First-principles data

Formula & Space group & Case & Method & Remark & Result \\
\hline
YScAlInN4 & Cm & - & PBEsol & - & bulk modulus B 191 GPa \\
SnGeSi₂O₈ & Pm & substitutional nitrogen on the oxygen site (N_O) (site 2 of 8), doped with 6.25% nitrogen & HSE06@PBE & - & computed largest eigenvalue gap in the neighborhood of the Fermi level 2.752 eV; computed energy separation between the highest filled and lowest empty states 2.752 eV; total spin moment ms of the cell 1 Bohr magnetons; maximum local spin moment 0.293 Bohr magnetons \\
NbCo3C4 & Pm-3m & - & r2SCAN & - & θD^el 724.7 K \\
potassium indium bromide (K₃InBr₄) & I4/mmm & (100)-oriented surface, 6.5 Å thick & HSE03 & - & computed energy band gap 3.72 eV \\
Ba-Zn-Al compound Ba₂ZnAl & R3m & - & HSE06 & doubtful: it includes the strain energy of another functional's geometry & E_form -0.17 eV atom⁻¹ \\
KLaSiSe₄ & P2₁ & neutral selenium-site vacancy (V_Se) (site 2 of 4), 28-atom cell, μi = μi(pure element) & vdW-DF-cx & doubtful: it includes the strain energy of another functional's geometry & energy of formation 2.44 eV \\
scandium ruthenium phosphide (ScRu₂P₂) & I4/mmm & (100)-oriented surface, 6.0 Å thick & PET-OMat-S (machine-learned potential) & - & γ_surf 1.92 J/m^2 \\
Si₅CGe₄ & P1 & substitutional arsenic on the germanium site (As_Ge) (site 4 of 4), 1/12 substitution & r2SCAN & - & DOS within ~0.4 eV of EF 0.094 states/eV per atom \\